First-principles data

| Crystal | Case | Theory | Remark | Result |
|---|---|---|---|---|
| thermal ALD of NbSi2 on Si-terminated NbSi2(10-12) from NbH3Cp2, then SiHCl3, then H2 | doses: 10 Pa for 2 s then 100 Pa for 10 s then 100 Pa for 10 s, with 5 s purges | a mean-field microkinetic model on r2SCAN+rVV10//rev-vdW-DF2 (worse than guessing on published processes) | this model missed its lab check; the model has no sink for the precursor's carbon, so any that stays limits growth; saturation is unsure, as dense layers rebuild the surface; no growth of NbSi2; that may be false, as this functional puts deposition too far uphill; not yet steady | net Nb growth per cycle (100 °C) 0.00 atoms/nm²; net Si growth per cycle (100 °C) 0.00 atoms/nm² |
| organosilicate glass (SiCOH) with one methyl group to each Si (modelled as Si22C22O33H66) | one CO2 molecule | rev-vdW-DF2 on r2SCAN+rVV10 geometries | not checked against measurements; the glass is a bond-switching model; in some cells a lower path may be missing, or one of the path's saddles is unconfirmed, so the barrier may be too low, or the gas only turns or shifts at the saddle | barrier to permeation (highest point of the easiest path through the glass, relative to the free gas, median over 5 cells) 0.14 eV; barrier to diffusion (highest point of the easiest path through the glass, relative to the lowest site, median over 5 cells) 0.46 eV |
| (10-14) surface of NiCl2 | reaction Ni* + 2 Cl* + CH3OH(g) → Ni vacancy + NiCl(OCH3)(g) + HCl(g) at a top Ni atom (originally bonded to 5 Cl), lateral cell area of 1.44 nm² | RPBE//r2SCAN+rVV10 | r2SCAN+rVV10 missed its lab check on which materials etch | overall reaction energy per atom removed 1.90 eV |
| pristine (111) facet of Cu | ordered monolayer of the carboxylic acid C9H18O2 (R-COOH → RCOO* + ½ H2, R = octyl), molecular coverage 3.64 nm⁻², 1 per periodic cell | rev-vdW-DF2 | this kind of calculation missed its lab check | monolayer thickness (from the uncoated surface's top atom to the molecules', not counting H) 9.4 Å |
| Al + Ba system (two neutral atoms in free space) | lowest state found, V(r)/(Z_1Z_2e²/4πε_0r) | scalar-relativistic r2SCAN | not checked against measurements | screening function (2 Å apart) 0.000675; screening function (2.2 Å apart) 0.000268; screening function (2.4 Å apart) -1.47e-05; screening function (2.6 Å apart) -0.000226 |
| amorphous InGaZn4O7 layer capped with amorphous HfO2 | interface number 2 | HSE06 | one small model of the interface; this method missed its lab check | valence band offset (VBM of amorphous InGaZn4O7 less that of amorphous HfO2) 0.02 eV; conduction band offset (CBM of amorphous HfO2 less that of amorphous InGaZn4O7) 3.06 eV |
| a 4-atom Ru cluster on monolayer 1T-SnS2 | lowest form found, unreacted with the surface | HSE06+D3(BJ)//r2SCAN+rVV10 | the same calculation in r2SCAN+rVV10 missed its lab check; rests on an intact structure that is metastable against reacting with the surface; the program warned about an electronic state; the flat form isn't level | binding energy per atom against isolated adatoms (positive if bound) 0.28 eV; binding energy per atom against free atoms (positive if bound) 4.70 eV |
| Ge in place of one Ni atom 1.4 Å below the Al-terminated NiAl(100) surface | - | r2SCAN+rVV10 on rescaled rev-vdW-DF2 geometries | the same calculation in rev-vdW-DF2 missed its lab check on pure metals; the clean slab may be magnetic; metastable, as the impurity lies over 1 eV lower away from the site | substitution energy (Ge taken from solid Ge, Ni returned to ferromagnetic solid Ni) 2.48 eV |